Simulation summary

Formula; Space group; Case; Theory; Isotropic ¹⁷O hyperfine constant A_iso [MHz]; Anisotropic ¹⁷O hyperfine coupling constant b (A∥ = a + 2b) [MHz]; ¹⁷O NQCC [MHz]; net spin within the atom's Voronoi cell [electrons]
monoclinic hafnia; -; C incorporated on the O sublattice (CO), charge +3, spin 1/2, on the O site with 3 Hf at a mean 2.08 Å, about C1 symmetry, nucleus: O with 1 C at 1.40 Å and 3 Hf at 2.19 to 2.60 Å, 1.4 Å from the atom with the most spin; DD-PBE0 on HSE06 geometries; -9.91; -15.6; -7.93; 0.096
alpha-quartz silicon dioxide; P3_221, no. 154; Ge-N pair (GeSi–NO), charge 0, spin 1/2, about C1 symmetry, nucleus: O with 2 Si at 1.60 to 1.61 Å, 2.66 Å from the atom with the most spin; PBEsol on HSE06 geometries; -3.78; -1.88; -4.96; 0.010